Crystal	Symmetry	System	Functional	Remark	Result
wurtzite AlN containing 33.3 at.% yttrium relative to total cations	-	(0001) film at -1% biaxial strain, one quasi-random Al32Y16N48 cell	r²SCAN	the same calculation in r2SCAN+rVV10 missed its lab check	square of the thickness-mode electromechanical coupling factor k_t 10.8 %
zinc indium gallium oxide (ZnInGaO4)	R3m	gallium-site calcium (Ca(Ga)), ordered model, charge -1, no free-carrier scattering, 1e20 defects/cm³, averaged over directions	PBEsol (partly with r2SCAN force constants) + T-matrix and Boltzmann transport	the same calculation in r2SCAN missed its lab check on dopants that give free carriers; the real, disordered material conducts heat much less well	lattice thermal conductivity at 300 K with defect scattering from the mass difference only 22.9 W/m-K
dissociation of aqueous [VF(H2O)5]²⁺ into [VF(OH)(H2O)4]⁺ and H⁺	-	-	r2SCAN-D4/SMD//B3LYP-D4 with no outer waters and a literature proton hydration energy	the same calculation in ωB97M-V/SMD missed its lab check; the method's mean absolute error on like measurements is 4.0 log units	acid dissociation constant (pKa) at 25 °C -2.4
freestanding polar orthorhombic (Pmn2_1) HfO2 (011) slab with 5 cation layers	-	indexed on a 3.4 × 5.1 × 3.8 Å cell, with 2 H2O taken up on each face per 43 Å² cell, faces named by its polarization as cut	r2SCAN on r2SCAN+rVV10 geometries	the same calculation in r2SCAN+rVV10 missed its lab check; the film left that phase as it relaxed, and what it became depends on the search; rough, as the bare film leaves this phase	adsorption energy per H2O relative to the bare film (negative if favorable) -1.424 eV
OH⁻ formation from gaseous GeF2(OH)2 by electron-induced ion-pair dissociation, leaving GeF2(OH)⁺	-	-	CCSD(T)//ωB97X-D3(BJ)	not checked against measurements	thermochemical threshold at 0 K 11.95 eV
α-quartz SiO2(0001) with 9.7 geminal silanols per nm², then modified (added HF: 0.7 per nm²)	-	recoil ejection of F from the surface, kick along the outward normal to the F atom, which has 1 F-Si bond to the surface and lies 2.44 Å below the highest atom, 1.44 nm² cell at 0 K	r2SCAN+rVV10 on r2SCAN geometries	not checked against measurements	energy to remove a neutral F atom to infinity without relaxation 7.15 eV
Bi(OtBu)3 adsorbed on hydroxylated α-Al2O3(0001), with 15.3 bridging OH per nm²	-	coverage 0.73 per nm², intact	RPBE-D3//r2SCAN+rVV10	not checked against measurements	adsorption energy (negative if bound) -1.79 eV
HCl adsorbate on Ge(111) with a complete Ge–H termination layer	-	coverage 0.80 per nm², intact	r2SCAN+rVV10	-	adsorbate charge state from Bader charge analysis (net charge, electron gain negative) -0.03 e; ΔE_vac on adsorption 0.28 eV
interstitial O in a stack of amorphous SiO2 between W(110) electrodes with 1.8 more O per nm²	-	1.2 Å from the electrode's outer plane at interface 1, 8.8×10¹³ per cm²	LAK	one site in one model; not checked against measurements	defect formation energy at the electrode Fermi level, referenced to O2 molecules -4.12 eV
W(001)/o-Hf0.5Zr0.5O2/W(001) heterostructure with excess O at an areal density of 6.0 nm⁻²	-	W atom (bonded to 1 O at 2.16 Å and 10 W at 2.73 to 3.28 Å; bonded to the added O; 3.1 Å into the electrode from the electrode's outer plane that the polarization points towards) at interstitial O (3.0 Å into the electrode from the electrode's outer plane that the polarization points towards) in a stack	LAK ΔSCF on r2SCAN geometries	atoms' shifts narrowly missed their lab check; one small model of the interface; the stack has a lower, rebuilt form	defect-induced shift in the W 4f binding energy of the same atom 0.37 eV
gaseous Re(NH2)	-	name: amidorhenium	ωB97M-V without VV10//ωB97X-D3(BJ)	not checked against measurements	mean electronic polarisability at zero frequency 10.7 Å³
bare Mo(110) slab	-	reaction MoCl5 → MoCl4* + Cl* at a full inhibitor layer of benzenethiol (bound by PhSH → C6H5* + S* + ½ H2; 2.0 per nm²), 1.54 nm² cell, gas at 10 Pa	transition-state theory on r2SCAN+rVV10	not checked against measurements; an upper limit; other bonds change too; the inhibitors move aside, over an unknown barrier; with estimated vibrations	log10 of the net rate per site in s⁻¹ at 250 °C, ignoring competing reactions 4.1; log10 of the net rate per site in s⁻¹ at 400 °C, ignoring competing reactions 4.1; log10 of the net rate per site in s⁻¹ at 550 °C, ignoring competing reactions 4.0
H atom adsorbed on Rh(111) at a NH precoverage of 4.0 nm⁻²	-	1.01 nm² cell	rev-vdW-DF2	-	sum of net atomic Bader charges over the adsorbate -0.14 e; ΔΦ (after minus before adsorption) -0.02 eV; highest harmonic vibrational frequency of the adsorbate 1159 1/cm
O-site F in amorphous In-Ga mixed oxide ([In]:[Ga] = 3:1)	-	at an O site originally bonded to Ga at 1.84 Å, Ga at 1.98 Å, In at 2.24 Å, In at 2.43 Å	HSE06 (relaxed in HSE06)	a learned potential made the glass; not checked against measurements; one site in one model	ΔE_rxn of O vacancy filling (½F2 reference, charge +2 → +1, E_F = E_C, negative when favored) -3.74 eV
gas-phase ion-pair formation e⁻ + AsHPh → AsH⁻ + Ph⁺ + e⁻	-	-	r2SCAN-D4//ωB97X-D3(BJ)	not checked against measurements	thermochemical threshold at 0 K 10.15 eV
[Pd(C6H5N3)(H2O)3]2+ in water	-	square planar, singlet, ligand bound by 1 ring N, protonated at ring N; ligand, in any protonation state: benzotriazole	B3LYP-D4/C-PCM with no outer waters	-	oxygen–hydrogen bond length for the most positive hydrogen 0.975 Å; E_ZPE 489.1 kJ mol⁻¹; coordination number of Pd 4
contact between two (110) faces of MoSi2 in the C11b structure separated by 11.3 chlorine atoms per square nanometre	-	listed from the bottom up, close-packed rows parallel	r²SCAN	this method missed its lab check; an idealized interface; the parted faces rebuild; a small or negative work is unsure	lowest work of separation over all cuts 0.13 J m⁻²
titanium nitride (TiN)	Fm-3m	Ru replacing Ti at the peak of the γ-surface path for a 1/2[1-10] displacement on (110)	r²SCAN	not checked against measurements; the reference site may not be converged	E_seg at the site nearest the fault plane, negative for binding -0.996 eV
Cu(111) (clean surface)	-	F atom (bonded to Ta; F-Ta 1.84 Å) of intact adsorbed TaF5, coverage 1.14 per nm²	PBEsol ΔSCF on r2SCAN+rVV10 geometries	its lab check passed, but had no case like this; a charge-transfer final state, so the main line may lie higher	binding energy of the F 1s photoemission line (zero at the Fermi level, calibrated using one measured line) 685.60 eV
O_i in a-In2O3	-	at a site where it rests at charge 0 as a peroxide ion, with O bonded to In at 2.17 Å, In at 2.46 Å, In at 2.46 Å, and O bonded to In at 2.12 Å, In at 2.22 Å	HSE06 (relaxed in HSE06)	a learned potential made the glass; not checked against measurements, and a related check on crystals missed; one site in one model; includes a lasting rearrangement of the glass	effective U of the defect -0.90 eV
W	Im-3m	interstitial nitrogen atom (N(i))	LAK + defect scattering theory	spin-orbit coupling would change it	residual resistivity per atomic percent in the dilute limit 11.7 μΩ cm per at.%
amorphous InGaZnO_x (In/Ga/Zn molar ratio 2/1/2)	-	O atom (bonded to 2 In and 2 Zn; 3.56 Å from the defect) at interstitial H (charge -1; as a hydroxyl; nearest metals In at 2.6 Å, In at 2.6 Å, Zn at 2.7 Å, Zn at 2.8 Å and Zn at 3.0 Å)	LAK on r2SCAN geometries	such values missed their lab check; a learned potential made the glass; it may ionize in a larger cell; metals trap two of the electrons, and in HSE06 such forms are almost never as stable as charge +1; includes a lasting rearrangement of the glass	¹⁷O C_Q -3.34 MHz
surface decomposition of CH3O* to HCHO* + H* on the Si termination of TiSi2(111) in the C54 phase	-	-	harmonic transition-state theory on rev-vdW-DF2	this method missed its lab check on barriers	log₁₀ of the forward rate constant k_f (s⁻¹) at 200 °C -0.4; log₁₀ of the forward rate constant k_f (s⁻¹) at 300 °C 1.8; log₁₀ of the forward rate constant k_f (s⁻¹) at 400 °C 3.4; 300 °C reverse rate constant per site at unit coverages, log10(k/s⁻¹) 5.2
wurtzite AlN	P63mc	interstitial P, in the growth that favours it most, with chemical potentials relative to the elements of 0 eV for P	r2SCAN with HSE06 band edges	a lower state may be missing; not checked against measurements	E_form at the VBM (q = +1) 5.38 eV; E_form at the VBM (q = 0) 7.90 eV; E_form at the VBM (q = -1) 11.47 eV; E_form at the VBM (q = -2) 17.53 eV; E_form at the VBM (q = -3) 23.03 eV; ΔH_f (E_F = E_VBM + E_g/2) 7.90 eV